Computed values

Task: estimate the DFT (r2SCAN) result for Ra₃Si₆O₉N₄ (P3).
Answer: crystallographic density D_x 5.39 g/cm³, E_hull (compound itself excluded from the hull) -9 meV per atom and E_coh 6.10 eV atom⁻¹

Task: estimate the DFT (r2SCAN) result for a (101̄)-oriented La₆N₅ surface (C2/m).
Answer: work function 2.1 eV